Compound & Space group & Functional & Volume [Å³ per atom] \\
\hline
Rb3LiV2F9 & C2/m & r²SCAN+U & 14.0 \\
tetragonal YVGe & No. 129 & r2SCAN & 19.4 \\
cubic Pd2AuZn & No. 225 & r2SCAN & 15.3 \\
orthorhombic Sc2Rh2In & No. 71 & r2SCAN & 18.6 \\
orthorhombic La3Au9Sn2 & No. 71 & r2SCAN & 22.6 \\
orthorhombic Ca3Mg9Pd2 & No. 71 & r2SCAN & 24.2 \\
hexagonal Ti6Sn2S & No. 189 & r2SCAN & 17.2 \\
rhombohedral Fr2VI6 & No. 166 & r²SCAN+U+rVV10 & 41.5 \\
tetragonal Sr8P5Te & No. 82 & r²SCAN+rVV10 & 29.1 \\
monoclinic Bi3Se3S & No. 11 & r²SCAN+rVV10 & 28.4 \\
Zr2Zn3Ga & Fmmm & r2SCAN & 17.0 \\
tetragonal Ni2PtGa & No. 123 & r2SCAN & 12.5 \\
LaSb3Te6 & P21/m & r²SCAN+rVV10 & 34.4 \\
tetragonal CaSi3 & No. 139 & r2SCAN & 18.5 \\
Ca3S2Cl2 & C2/m & r²SCAN+rVV10 & 26.2 \\
LaIrIn2 & Cmcm & r2SCAN & 23.4 \\
rhombohedral MgNi4P2 & No. 166 & r2SCAN & 12.5 \\
monoclinic HfTaNiP & No. 11 & r2SCAN & 15.1 \\
GaPaTe & I4/mmm & r²SCAN+rVV10 & 24.7 \\
orthorhombic SrB4Se7 & No. 31 & r2SCAN & 19.3 \\
Y3Mg2CrS8 & R-3m & r2SCAN & 23.2 \\
rhombohedral YPd2CuAl4 & No. 166 & r2SCAN & 16.7 \\
hexagonal Fe2B3 & No. 194 & r2SCAN & 7.7 \\
rhombohedral Tl3Bi3ZrTe8 & No. 166 & r²SCAN+rVV10 & 35.8 \\